With r²SCAN molecular dynamics, we obtain for the recoil ejection of P from the surface of clean InP(110) (kick 25° from the outward normal at a random open azimuth to the P atom, which has 3 P-In bonds to the surface and lies 0.01 Å below the highest atom, 1.47 nm² cell at 0 K) (remark: not checked against measurements) an estimated outward kinetic energy of the ejected P atom after a recoil of 7.278 eV of 0.03 eV, an estimated outward kinetic energy of the ejected P atom after a recoil of 7.678 eV of 0.40 eV and an estimated outward kinetic energy of the ejected P atom after a recoil of 8.7 eV of 1.36 eV.